Computed values

[r2SCAN] LaAgMgSe3 in Pnma: mass per unit volume = 5.95 g/cm3, signed distance to the hull of all other phases (positive above) = 50 meV atom⁻¹, cohesive energy (E_coh) = 4.15 eV atom⁻¹
[r2SCAN] FeMnSi2 in P2_1, without spin polarization: mass per unit volume = 6.38 g/cm3, cohesive energy (E_coh) = 4.54 eV atom⁻¹, density of states at the Fermi energy = 0.932 per eV per atom
[r²SCAN+rVV10] Ga2S5 in P21, no spin: mass per unit volume = 3.02 g/cm3, cohesive energy (E_coh) = 3.59 eV atom⁻¹
[PBEsol] MoN7 in P4mm: mass per unit volume = 1.95 g/cm3, signed distance to the hull of all other phases (positive above) = 519 meV atom⁻¹, density of states at the Fermi energy = 0.15 per eV per atom
[r2SCAN] WAl2N4 in P2_1/c: mass per unit volume = 5.32 g/cm3, signed distance to the hull of all other phases (positive above) = 125 meV atom⁻¹, cohesive energy (E_coh) = 5.91 eV atom⁻¹
[r²SCAN+U] Mn2CuO4 in P2_1/c: mass per unit volume = 5.35 g/cm3, signed distance to the hull of all other phases (positive above) = 20 meV atom⁻¹; vs observed: Mn2CuO4 (Fd-3m): density 5.01 g/cm³
[r²SCAN+rVV10] WMg2Se4 in P3m1: mass per unit volume = 6.20 g/cm3, signed distance to the hull of all other phases (positive above) = 365 meV atom⁻¹, cohesive energy (E_coh) = 4.00 eV atom⁻¹
[r2SCAN] Mo3AlO6 in C2/m: mass per unit volume = 5.99 g/cm3, signed distance to the hull of all other phases (positive above) = 178 meV atom⁻¹, cohesive energy (E_coh) = 5.83 eV atom⁻¹
[r²SCAN+rVV10] ZrMgTe3 in C2/m: mass per unit volume = 5.60 g/cm3, signed distance to the hull of all other phases (positive above) = 46 meV atom⁻¹, cohesive energy (E_coh) = 4.06 eV atom⁻¹
[r²SCAN+rVV10] IrCa3O5 in P-1: mass per unit volume = 5.60 g/cm3, signed distance to the hull of all other phases (positive above) = 68 meV atom⁻¹, cohesive energy (E_coh) = 5.64 eV atom⁻¹
[r2SCAN] CrThSiN in P4/nmm: mass per unit volume = 7.30 g/cm3, cohesive energy (E_coh) = 5.67 eV atom⁻¹, density of states at the Fermi energy = 0.17 per eV per atom
[r²SCAN+rVV10] Sc2S3 in C2/c: mass per unit volume = 2.95 g/cm3, cohesive energy (E_coh) = 5.72 eV atom⁻¹; vs observed: Sc2S3 (Fddd): density 2.91 g/cm³, cohesive energy 5.71 eV per atom (heats of formation)
[r²SCAN+rVV10] YC in Pccn: mass per unit volume = 4.93 g/cm3, signed distance to the hull of all other phases (positive above) = 38 meV atom⁻¹, cohesive energy (E_coh) = 6.47 eV atom⁻¹, density of states at the Fermi energy = 0.38 per eV per atom
[r²SCAN+rVV10] MnHoPS in P2_1/m: mass per unit volume = 5.34 g/cm3, signed distance to the hull of all other phases (positive above) = 77 meV atom⁻¹
[r2SCAN] AlIr5Sc2B2 in Pmmm: mass per unit volume = 13.20 g/cm3, signed distance to the hull of all other phases (positive above) = 302 meV atom⁻¹, cohesive energy (E_coh) = 6.67 eV atom⁻¹, density of states at the Fermi energy = 0.37 per eV per atom
[r2SCAN] Cu4CaO3 in Pmma: mass per unit volume = 6.05 g/cm3, density of states at the Fermi energy = 0.18 per eV per atom